| Formula | System | Functional | Remark | Result |
|---|---|---|---|---|
| cation-codoped polar orthorhombic Hf<sub>0.5</sub>Zr<sub>0.5</sub>O<sub>2</sub> containing Ge (3.12% of cation sites) and Ti (3.12% of cation sites) | relaxed lattice parameters and positions (zero stress), one Hf<sub>15</sub>Zr<sub>15</sub>GeTiO<sub>64</sub> SQS, no configurational averaging | DFT (r2SCAN) | - | mean strain-clamped static permittivity, electronic plus ionic 26.1; static dielectric constant along the long a axis at fixed strain 21.1; ε<sub>22</sub>(0), electronic plus ionic, at fixed strain 28.9; static dielectric tensor component ε<sub>33</sub> at fixed strain, with 3 along the polar axis c 28.2 |
| P21/c monoclinic phase of HfO<sub>2</sub> with La dopants at 12.5% of cation sites and charge-neutralizing O vacancies at 3.12% of sites | epitaxial constraint: polar phase (001), biaxial strain 0%, orientation of lowest energy for this phase, 1 SQS, Hf<sub>28</sub>La<sub>4</sub>O<sub>62</sub> | r2SCAN+rVV10 | not checked against measurements | mean strain-clamped static permittivity, electronic plus ionic 18.4; ε<sub>⊥</sub> at constant strain (long axis ∥ film normal, twofold axis in the film plane) 16.2; mean high-frequency relative permittivity 4.54; smallest principal component of the clamped static dielectric tensor 16.0; intermediate principal static dielectric constant (strain-clamped) 19.2; largest principal static ε<sub>r</sub> at constant strain 20.0 |
| tetragonal (P42/nmc) HfO2 with Si on 6.25% of the cation sites and uncompensated vacancies on 3.12% of the O sites | stress-free, one quasi-random Hf30Si2O62 cell | hybrid DFT (HSE06) | the same calculation in r2SCAN+rVV10 missed its lab check; the tetragonal cell is distorted, and is tetragonal only on average; the cell is held, and may deform if free; functionals disagree widely | mean strain-clamped static permittivity, electronic plus ionic 71.6; smallest principal component of the clamped static dielectric tensor 19.6; intermediate principal static dielectric constant (strain-clamped) 56.0; largest principal static ε<sub>r</sub> at constant strain 139.3 |
| P21/c monoclinic phase of Hf<sub>0.5</sub>Zr<sub>0.5</sub>O<sub>2</sub> with Gd dopants at 6.25% of cation sites and charge-neutralizing O vacancies at 1.56% of sites | epitaxial constraint: polar phase (001), biaxial strain +1%, orientation of lowest energy for this phase, 1 SQS, Hf<sub>15</sub>Zr<sub>15</sub>Gd<sub>2</sub>O<sub>63</sub> | DFT (LDA) | not checked against measurements | mean strain-clamped static permittivity, electronic plus ionic 18.6; ε<sub>⊥</sub> at constant strain (long axis ∥ film normal, twofold axis in the film plane) 15.6; mean high-frequency relative permittivity 5.08; smallest principal component of the clamped static dielectric tensor 15.4; intermediate principal static dielectric constant (strain-clamped) 19.9; largest principal static ε<sub>r</sub> at constant strain 20.6 |
| tetragonal (P42/nmc) HfO<sub>2</sub> co-doped with Gd on 12.5% and Si on 6.25% of the cation sites, with compensating vacancies on 3.12% of the O sites | relaxed lattice parameters and positions (zero stress), one Hf<sub>26</sub>Gd<sub>4</sub>Si<sub>2</sub>O<sub>62</sub> SQS, no configurational averaging | DFT (r2SCAN) | the same calculation in r2SCAN+rVV10 missed its lab check; the tetragonal cell is distorted, and is tetragonal only on average | mean strain-clamped static permittivity, electronic plus ionic 25.5; smallest principal component of the clamped static dielectric tensor 21.6; intermediate principal static dielectric constant (strain-clamped) 26.4; largest principal static ε<sub>r</sub> at constant strain 28.5 |
| tetragonal (P42/nmc) HfO<sub>2</sub> co-doped with Al on 6.25% and Sc on 6.25% of the cation sites, with compensating vacancies on 3.12% of the O sites | relaxed lattice parameters and positions (zero stress), one Hf<sub>28</sub>Al<sub>2</sub>Sc<sub>2</sub>O<sub>62</sub> SQS, no configurational averaging | DFT (r2SCAN) | the same calculation in r2SCAN+rVV10 missed its lab check; the tetragonal cell is distorted, and is tetragonal only on average | mean strain-clamped static permittivity, electronic plus ionic 26.5; smallest principal component of the clamped static dielectric tensor 21.5; intermediate principal static dielectric constant (strain-clamped) 27.0; largest principal static ε<sub>r</sub> at constant strain 31.0 |
| Hf<sub>0.5</sub>Zr<sub>0.5</sub>O<sub>2</sub> in the tetragonal P42/nmc structure with Y replacing 6.25% of the cations, charge-balanced by vacancies on 1.56% of the O sites | epitaxial constraint: polar phase (111), biaxial strain -2%, orientation of lowest energy for this phase, 1 SQS, Hf<sub>15</sub>Zr<sub>15</sub>Y<sub>2</sub>O<sub>63</sub> | r2SCAN+rVV10 | this method missed its lab check; the tetragonal cell is distorted, and is tetragonal only on average | mean strain-clamped static permittivity, electronic plus ionic 33.4; strain-clamped static relative permittivity normal to the film, c axis at about 55° to the normal 37.9; smallest principal component of the clamped static dielectric tensor 19.8; intermediate principal static dielectric constant (strain-clamped) 34.8; largest principal static ε<sub>r</sub> at constant strain 45.5 |
| Ce-doped tetragonal HfO<sub>2</sub> (P42/nmc) with 6.25% of the cation sites substituted | epitaxial constraint: polar phase (111), biaxial strain +1%, orientation of lowest energy for this phase, 1 SQS, Hf<sub>30</sub>Ce<sub>2</sub>O<sub>64</sub> | DFT (r2SCAN) | the same calculation in r2SCAN+rVV10 missed its lab check; the tetragonal cell is distorted, and is tetragonal only on average | mean strain-clamped static permittivity, electronic plus ionic 31.7; strain-clamped static relative permittivity normal to the film, c axis at about 55° to the normal 25.6; smallest principal component of the clamped static dielectric tensor 18.9; intermediate principal static dielectric constant (strain-clamped) 29.8; largest principal static ε<sub>r</sub> at constant strain 46.5 |
| Pca2₁ HfO<sub>2</sub> with 6.25% Gd on cation sites, compensated by vacancies on 1.56% of O sites | (001) film, ε<sub>xx</sub> = ε<sub>yy</sub> = +1%, single SQS cell (Hf<sub>30</sub>Gd<sub>2</sub>O<sub>63</sub>) | DFT (LDA) | not checked against measurements | mean strain-clamped static permittivity, electronic plus ionic 22.2; film k value (static, out-of-plane, fixed strain) 22.5; mean high-frequency relative permittivity 5.10; static dielectric constant along the long a axis at fixed strain 19.8; ε<sub>22</sub>(0), electronic plus ionic, at fixed strain 24.4; static dielectric tensor component ε<sub>33</sub> at fixed strain, with 3 along the polar axis c 22.5 |
| tetragonal (P42/nmc) ZrO2 with Al on 12.5% of the cation sites and compensating vacancies on 3.12% of the O sites, with the dopants filling adjacent cation planes in turn, normal to the polar phase's a axis | unstrained Zr<sub>28</sub>Al<sub>4</sub>O<sub>62</sub> supercell | DFT (LDA) | the same calculation in r2SCAN+rVV10 missed its lab check | mean strain-clamped static permittivity, electronic plus ionic 33.2; smallest principal component of the clamped static dielectric tensor 20.1; intermediate principal static dielectric constant (strain-clamped) 39.3; largest principal static ε<sub>r</sub> at constant strain 40.2 |
| m-HfO<sub>2</sub> (space group P21/c) with substitutional Al at 12.5% and Ge at 6.25% of cation sites plus charge-compensating vacancies at 3.12% of O sites | relaxed lattice parameters and positions (zero stress), one Hf<sub>26</sub>Al<sub>4</sub>Ge<sub>2</sub>O<sub>62</sub> SQS, no configurational averaging | DFT (r2SCAN) | - | mean strain-clamped static permittivity, electronic plus ionic 18.8; smallest principal component of the clamped static dielectric tensor 16.3; intermediate principal static dielectric constant (strain-clamped) 19.3; largest principal static ε<sub>r</sub> at constant strain 20.9 |
| Pca2₁ HfO<sub>2</sub> with 6.25% Sm on cation sites, compensated by vacancies on 1.56% of O sites | relaxed lattice parameters and positions (zero stress), one Hf<sub>30</sub>Sm<sub>2</sub>O<sub>63</sub> SQS, no configurational averaging | DFT (r2SCAN) | - | mean strain-clamped static permittivity, electronic plus ionic 22.1; static dielectric constant along the long a axis at fixed strain 19.5; ε<sub>22</sub>(0), electronic plus ionic, at fixed strain 23.6; static dielectric tensor component ε<sub>33</sub> at fixed strain, with 3 along the polar axis c 23.3 |
| Ce-doped monoclinic HfO<sub>2</sub> (P21/c) with 12.5% of the cations substituted and the dopants clustered on neighboring sites | unstrained Hf<sub>28</sub>Ce<sub>4</sub>O<sub>64</sub> supercell | hybrid DFT (HSE06) | - | mean strain-clamped static permittivity, electronic plus ionic 18.9; smallest principal component of the clamped static dielectric tensor 16.3; intermediate principal static dielectric constant (strain-clamped) 19.2; largest principal static ε<sub>r</sub> at constant strain 21.3 |
| cation-codoped polar orthorhombic ZrO<sub>2</sub> containing Mg (3.12% of cation sites) and Nb (6.25% of cation sites) | relaxed lattice parameters and positions (zero stress), one Zr<sub>29</sub>Nb<sub>2</sub>MgO<sub>64</sub> SQS, no configurational averaging | hybrid DFT (HSE06) | - | mean strain-clamped static permittivity, electronic plus ionic 25.9; static dielectric constant along the long a axis at fixed strain 21.5; ε<sub>22</sub>(0), electronic plus ionic, at fixed strain 28.2; static dielectric tensor component ε<sub>33</sub> at fixed strain, with 3 along the polar axis c 27.9 |
| rutile polymorph of TiO<sub>2</sub> | (110) film strained 25% of the way to the lattice of RhO2, space group Ima2, the ideal rutile cell's axes a ≤ b, single domain at 0 K and fixed strain | DFT (PBEsol) | the same calculation in r2SCAN+rVV10 missed its lab check; its symmetry isn't settled; undoped rutile TiO2 comes out much too soft | ⟨ε<sub>s</sub>⟩ 1960; out-of-plane static dielectric constant 263; static dielectric tensor component ε<sub>aa</sub> 328; static κ along the b axis 328; static dielectric tensor component ε<sub>cc</sub> 5210 |
| layered Ruddlesden-Popper perovskite Ca<sub>3</sub>Zr<sub>2</sub>O<sub>7</sub> | (001) film at 0% biaxial strain, space group Cmc21, the ideal Ruddlesden-Popper cell's axes a ≤ b, single domain at 0 K and fixed strain | r2SCAN+rVV10 with PBEsol's Born charges and ε∞ | not checked against measurements | ⟨ε<sub>s</sub>⟩ 25.0; out-of-plane static dielectric constant 21.7; static dielectric tensor component ε<sub>aa</sub> 26.6; static κ along the b axis 26.6; static dielectric tensor component ε<sub>cc</sub> 21.7 |
| monoclinic (P21/c) ZrO2 with Er on 6.25% of the cation sites and compensating vacancies on 1.56% of the O sites | clamped to the polar phase's (001) plane at +2% biaxial strain, in its own lowest orientation, one quasi-random Zr30Er2O63 cell | DFT (PBEsol) | not checked against measurements | mean strain-clamped static permittivity, electronic plus ionic 20.0; static permittivity normal to the film at fixed strain, with its long axis in the film's plane and its twofold axis in the film's plane 22.4; mean high-frequency relative permittivity 5.18; smallest principal component of the clamped static dielectric tensor 17.3; intermediate principal static dielectric constant (strain-clamped) 20.3; largest principal static ε<sub>r</sub> at constant strain 22.5 |
| perovskite SrTiO3 with 5 Ca for Sr in 8 formula units | one quasi-random cell, stress-free, space group Pm, pseudocubic axes a ≤ b ≤ c, single domain at 0 K and fixed strain | DFT (PBEsol) | the same calculation in r2SCAN+rVV10 missed its lab check; the perovskite cell's tilts and polarity may come from its cation order; the cell is polar, so this may be a frozen ferroelectric's response; omits the quantum motion that keeps real SrTiO3 non-polar | ⟨ε<sub>s</sub>⟩ 249; static dielectric tensor component ε<sub>aa</sub> 460; static κ along the b axis 140; static dielectric tensor component ε<sub>cc</sub> 147 |
| In/F co-doped SrTiO<sub>3</sub> perovskite (1 In replacing Ti and 1 F replacing O per 8 f.u.) | most stable configuration found, fully relaxed, P1 symmetry, pseudocubic a ≤ b ≤ c, clamped single-domain values at 0 K | r2SCAN+rVV10 with PBEsol's Born charges and ε∞ | this method missed its lab check; the cell is polar, so this may be a frozen ferroelectric's response; omits the quantum motion that keeps real SrTiO3 non-polar | ⟨ε<sub>s</sub>⟩ 115; static dielectric tensor component ε<sub>aa</sub> 117; static κ along the b axis 158; static dielectric tensor component ε<sub>cc</sub> 69.8 |
| P21/c monoclinic phase of HfO<sub>2</sub> with Ba dopants at 3.12% of cation sites and charge-neutralizing O vacancies at 1.56% of sites | relaxed lattice parameters and positions (zero stress), one Hf<sub>31</sub>BaO<sub>63</sub> SQS, no configurational averaging | DFT (r2SCAN) | - | mean strain-clamped static permittivity, electronic plus ionic 18.0; smallest principal component of the clamped static dielectric tensor 15.0; intermediate principal static dielectric constant (strain-clamped) 19.1; largest principal static ε<sub>r</sub> at constant strain 19.9 |
| rutile-structured TiO<sub>2</sub> with 1 magnesium substituted for titanium and 2 interstitially incorporated hydrogen per 8 formula units | most stable configuration found, fully relaxed cell, monoclinic Cm, parent rutile axes with a ≤ b, monodomain, constant strain, T = 0 K | r2SCAN+rVV10 with PBEsol's Born charges and ε∞ | this method missed its lab check; undoped rutile TiO2 comes out much too soft | ⟨ε<sub>s</sub>⟩ 58.3; static dielectric tensor component ε<sub>aa</sub> 42.6; static κ along the b axis 42.7; static dielectric tensor component ε<sub>cc</sub> 89.5 |
| monoclinic (P21/c) Hf0.5Zr0.5O2 with Y on 6.25% of the cation sites and F on 3.12% of the anion sites | stress-free, one quasi-random Hf15Zr15Y2O62F2 cell | DFT (LDA) | - | mean strain-clamped static permittivity, electronic plus ionic 18.0; smallest principal component of the clamped static dielectric tensor 15.1; intermediate principal static dielectric constant (strain-clamped) 18.6; largest principal static ε<sub>r</sub> at constant strain 20.3 |
| polar orthorhombic (Pca21) Hf0.5Zr0.5O2 with La on 12.5% of the cation sites, Ge on 6.25% of the cation sites and compensating vacancies on 3.12% of the O sites | stress-free, one quasi-random Hf13Zr13La4Ge2O62 cell | DFT (r2SCAN) | - | mean strain-clamped static permittivity, electronic plus ionic 25.5; static dielectric constant along the long a axis at fixed strain 23.1; ε<sub>22</sub>(0), electronic plus ionic, at fixed strain 26.8; static dielectric tensor component ε<sub>33</sub> at fixed strain, with 3 along the polar axis c 26.6 |
| Ruddlesden-Popper Sr3Ti2O7 | (001) film at +1% biaxial strain, space group Fmm2, the ideal Ruddlesden-Popper cell's axes a ≤ b, single domain at 0 K and fixed strain | DFT (PBEsol) | the same calculation in r2SCAN+rVV10 missed its lab check; functionals disagree on whether it's polar; the cell is polar, so this may be a frozen ferroelectric's response; its symmetry isn't settled | ⟨ε<sub>s</sub>⟩ 680; out-of-plane static dielectric constant 27.0; static dielectric tensor component ε<sub>aa</sub> 1010; static κ along the b axis 1010; static dielectric tensor component ε<sub>cc</sub> 27.0 |
| Ti-doped tetragonal ZrO<sub>2</sub> (P42/nmc) with 3.12% of the cation sites substituted | relaxed lattice parameters and positions (zero stress), one Zr<sub>31</sub>TiO<sub>64</sub> SQS, no configurational averaging | DFT (LDA) | the same calculation in r2SCAN+rVV10 missed its lab check | mean strain-clamped static permittivity, electronic plus ionic 40.2; smallest principal component of the clamped static dielectric tensor 21.3; intermediate principal static dielectric constant (strain-clamped) 49.4; largest principal static ε<sub>r</sub> at constant strain 50.0 |
| polar orthorhombic (Pca21) Hf<sub>0.25</sub>Zr<sub>0.75</sub>O<sub>2</sub> with Ce on 3.12% of the cation sites | relaxed lattice parameters and positions (zero stress), one Zr<sub>24</sub>Hf<sub>7</sub>CeO<sub>64</sub> SQS, no configurational averaging | r2SCAN+rVV10 | - | mean strain-clamped static permittivity, electronic plus ionic 24.7; static dielectric constant along the long a axis at fixed strain 21.3; ε<sub>22</sub>(0), electronic plus ionic, at fixed strain 26.4; static dielectric tensor component ε<sub>33</sub> at fixed strain, with 3 along the polar axis c 26.3 |
| HfO<sub>2</sub> in the tetragonal P42/nmc structure with Sc replacing 6.25% of the cations, charge-balanced by vacancies on 1.56% of the O sites | epitaxial constraint: polar phase (111), biaxial strain +1%, orientation of lowest energy for this phase, 1 SQS, Hf<sub>30</sub>Sc<sub>2</sub>O<sub>63</sub> | DFT (r2SCAN) | the same calculation in r2SCAN+rVV10 missed its lab check; the tetragonal cell is distorted, and is tetragonal only on average | mean strain-clamped static permittivity, electronic plus ionic 30.3; strain-clamped static relative permittivity normal to the film, c axis at about 55° to the normal 32.0; smallest principal component of the clamped static dielectric tensor 20.1; intermediate principal static dielectric constant (strain-clamped) 34.0; largest principal static ε<sub>r</sub> at constant strain 36.9 |
| monoclinic (P21/c) Hf0.5Zr0.5O2 with Sr on 6.25% of the cation sites and compensating vacancies on 3.12% of the O sites | clamped to the polar phase's (111) plane at +2% biaxial strain, in its own lowest orientation, one quasi-random Hf15Zr15Sr2O62 cell | DFT (r2SCAN) | not checked against measurements | mean strain-clamped static permittivity, electronic plus ionic 20.0; static relative permittivity perpendicular to the film plane, strain held fixed, long axis inclined about 55° and twofold axis about 55° to the normal, the normal within the obtuse monoclinic angle 21.0; mean high-frequency relative permittivity 4.71; smallest principal component of the clamped static dielectric tensor 16.9; intermediate principal static dielectric constant (strain-clamped) 21.2; largest principal static ε<sub>r</sub> at constant strain 21.9 |
| P21/c monoclinic phase of ZrO<sub>2</sub> with Gd dopants at 18.8% of cation sites and charge-neutralizing O vacancies at 4.69% of sites | relaxed lattice parameters and positions (zero stress), one Zr<sub>26</sub>Gd<sub>6</sub>O<sub>61</sub> SQS, no configurational averaging | DFT (LDA) | - | mean strain-clamped static permittivity, electronic plus ionic 18.7; smallest principal component of the clamped static dielectric tensor 16.6; intermediate principal static dielectric constant (strain-clamped) 19.2; largest principal static ε<sub>r</sub> at constant strain 20.4 |
| rutile-type TiO<sub>2</sub> with 2 Sn substituted for Ti per 8 formula units | one quasi-random cell, stress-free, space group P1, the ideal rutile cell's axes a ≤ b, single domain at 0 K and fixed strain | DFT (LDA) | the same calculation in r2SCAN+rVV10 missed its lab check; functionals disagree on how polar it is; the cell is polar, so this may be a frozen ferroelectric's response; undoped rutile TiO2 comes out much too soft | ⟨ε<sub>s</sub>⟩ 157; static dielectric tensor component ε<sub>aa</sub> 197; static κ along the b axis 212; static dielectric tensor component ε<sub>cc</sub> 63.8 |
| 8-formula-unit anatase TiO<sub>2</sub> supercell with 1 Sn substituted for Ti | (001) film, +2% epitaxial strain, P-42m phase, ideal anatase axes, a ≤ b, monodomain, at constant strain and T = 0 K | DFT (LDA) | the same calculation in r2SCAN+rVV10 missed its lab check; functionals disagree on whether it's polar | ⟨ε<sub>s</sub>⟩ 81.9; out-of-plane static dielectric constant 23.4; static dielectric tensor component ε<sub>aa</sub> 111; static κ along the b axis 111; static dielectric tensor component ε<sub>cc</sub> 23.4 |
| polar orthorhombic (Pca21) ZrO2 with Ga on 12.5% of the cation sites and compensating vacancies on 3.12% of the O sites | (111) film at +2% biaxial strain, one quasi-random Zr28Ga4O62 cell | DFT (PBEsol) | not checked against measurements; the polar phase is strongly distorted | mean strain-clamped static permittivity, electronic plus ionic 31.0; film k value (static, out-of-plane, fixed strain) 30.0; mean high-frequency relative permittivity 5.29; static dielectric constant along the long a axis at fixed strain 21.3; ε<sub>22</sub>(0), electronic plus ionic, at fixed strain 32.3; static dielectric tensor component ε<sub>33</sub> at fixed strain, with 3 along the polar axis c 39.5 |